According to DFT (PBEsol), GeSi3O8 (#81) (+3% uniaxial strain along [100], other dimensions held) (remark: doubtful) has a hole effective mass (harmonic mean over directions) of 4.427 mₑ.